NbSe2 (P63/mmc), sheet, 1 layer / PBE+D3(BJ) / density of states within about 0.2 eV of the Fermi energy: 0.885 states/eV per atom
hcp Ag (P63/mmc), (0001) surface, 16.4 Å film / DFT (LDA) / density of states within about 0.2 eV of the Fermi energy: 0.304 states/eV per atom
Y<sub>2</sub>Al<sub>3</sub>As<sub>2</sub>, (001)-oriented film, about 14 Å thick, orientation given in the ordered crystal's axes, with bismuth in place of the outermost arsenic / PW91 / density of states within about 0.2 eV of the Fermi energy: 0.350 states/eV per atom
Nb2Se3 (P21/m) / DFT-r2SCAN / density of states within about 0.2 eV of the Fermi energy: 0.463 states/eV per atom
NbC, (001)-oriented film, roughly 11 Å in thickness, outermost Nb sites occupied by Hf / DFT-r2SCAN / density of states within about 0.2 eV of the Fermi energy: 0.270 states/eV per atom
Ti<sub>2</sub>SiGe, (010)-oriented film, about 7 Å thick, orientation given in the ordered crystal's axes, with platinum in place of the outermost germanium / DFT-PBEsol (remark: doubtful) / density of states within about 0.2 eV of the Fermi energy: 0.913 states/eV per atom
CoMnP<sub>2</sub>, (010)-oriented film, ca. 10 Å thick, in the ordered crystal's own setting / DFT-PBE (remark: doubtful: a missing or small moment may come from starting with too little spin, or none) / density of states within about 0.2 eV of the Fermi energy: 0.821 states/eV per atom
PdNiGe<sub>2</sub> (Pmn2<sub>1</sub>) / DFT-r2SCAN / density of states within about 0.2 eV of the Fermi energy: 0.245 states/eV per atom
Al<sub>2</sub>Cu (P-3m1) / DFT-PBEsol / density of states within about 0.2 eV of the Fermi energy: 0.245 states/eV per atom / average v<sub>F</sub>: 10.07 10⁵ m/s
In<sub>2</sub>BP<sub>2</sub>As (I-4m2), (100)-oriented surface, 5.7 Å thick layer / DFT-r2SCAN / density of states within about 0.2 eV of the Fermi energy: 0.163 states/eV per atom
PtPdGe2 (Pmn21), (100) surface, 3.7 Å film / DFT-PBEsol / density of states within about 0.2 eV of the Fermi energy: 0.391 states/eV per atom
VB, (110)-oriented film, approximately 8 Å thick / DFT-PBE / density of states within about 0.2 eV of the Fermi energy: 0.762 states/eV per atom
FeSi, (001) film, about 9 Å thick, with Ru for the outermost Fe / DFT-PBE / density of states within about 0.2 eV of the Fermi energy: 0.896 states/eV per atom / spin polarisation of the electronic states near the Fermi level: -43.58 % / highest spin magnetic moment among all atomic sites: 1.005 Bohr magnetons
FePtNi (P3m1) / DFT-PBEsol / density of states within about 0.2 eV of the Fermi energy: 0.862 states/eV per atom / average v<sub>F</sub>: 4.022 10⁵ m/s / spin polarisation of the electronic states near the Fermi level: -57.74 % / Hill shear modulus: 99.73 GPa / Hill-averaged Young's modulus: 261.4 GPa / second-order elastic constant C<sub>11</sub>: 399.0 GPa
PdAu, (11-20)-oriented film, slab thickness ca. 8 Å, Miller indices {110} referred to the underlying cubic lattice / DFT-r2SCAN / density of states within about 0.2 eV of the Fermi energy: 0.928 states/eV per atom
LiVO2 (R-3m), (11-20) surface, 6.9 Å film / DFT-PBEsol / density of states within about 0.2 eV of the Fermi energy: 0.529 states/eV per atom